Ca2InGa6 (P-3m1)
functional: r2SCAN meta-GGA
In 5s orbital occupancy per atom: 1.0
band center ε_5s − E_F of occupied In states: -6.15 eV
In 5p orbital occupancy per atom: 2.3
band center ε_5p − E_F of occupied In states: -3.49 eV
Ga 4s orbital occupancy per atom: 1.2
band center ε_4s − E_F of occupied Ga states: -6.15 eV